Simulation summary

compound  symmetry  case  functional  thermoelectric power (TEP) at 300 K with doping of 1e+18 per cubic centimetre [μV K⁻¹]  thermoelectric power (TEP) at 300 K with doping of 1e+19 per cubic centimetre [μV K⁻¹]  thermoelectric power (TEP) at 300 K with doping of 1e+20 per cubic centimetre [μV K⁻¹]  thermoelectric power (TEP) at 300 K with doping of 1e+21 per cubic centimetre [μV K⁻¹]
Ag2CO3  P21/m  holes  HSE06+SOC  621  424  234  79